{"formula": "amorphous Si3N4 (NH2: 4.3 nm⁻², NH: 4.3 nm⁻²)", "case": "surface N atom (bonded to 3 H and Si; donating 2 H bonds to Cl, donating an H bond to N; 0.9 Å below the adsorbate-free surface's top heavy atom) beside intact adsorbed TaCl5, coverage 0.86 per nm²", "xc": "r²SCAN+rVV10", "remark": "one small patch, and a learned potential made the glass; the surface is metastable, as it has a lower form; a bond of the surface opens", "smallest bond length d(N–H) [angstrom]": 1.02, "maximum N–H bond length [angstrom]": 1.08, "N-Si bond distance [angstrom]": 1.81, "H···N distance of the donated hydrogen bond [angstrom]": 1.65, "H-to-acceptor separation in the shortest hydrogen bond donated to chlorine [angstrom]": 2.17}